Calculated properties

## VW2CN2 (space group Amm2)
PET-OMat-S (machine-learned potential) results
volume: 10 Å³ per atom

## Zn5Se2Te3 (space group Cm)
PBE results
volume: 27 Å³ per atom

## TiMoS4 (space group P2/m), (001) plane strained biaxially by +3%
LDA results
volume: 18 Å³ per atom

## Hg5SeTe4 (space group I-4)
PBEsol results
volume: 33 Å³ per atom